1. Ag8In3Sn (R3m, rhombohedral): r2SCAN+SOC D(E) averaged from about 0.4 eV below to about 0.4 eV above EF 0.327 states/eV per atom
2. Pd3Nb2S8 (P-3m1, trigonal): SCAN+rVV10 enthalpy of formation -0.74 eV/atom
3. Co4Pd4Ni (I4/mmm, tetragonal): r²SCAN net magnetic moment μ 1.08 μB/atom
4. high-pressure clinoenstatite (MgSiO3) (C2/c, monoclinic), +5.4% shear strain between [001] and [010]: HSE nearest-neighbor distance averaged over all atoms 1.694 Å, shortest O–neighbor distance in the first coordination shell 1.584 Å, maximum distance from O to its first-shell neighbors 1.691 Å